Computed values

Calculations on the Co_i defect in sinoite (Si2ON2) with G₀W₀@r²SCAN + r²SCAN relaxation energies (remark: a lower state may be missing; less sure for a partly filled d or f shell; a charge may not be stable; the host's gap may be too narrow; a doubtful quasiparticle; not converged with the cell's size; not checked against measurements) yield an acceptor ionization energy (0/1−) of 5.18 eV.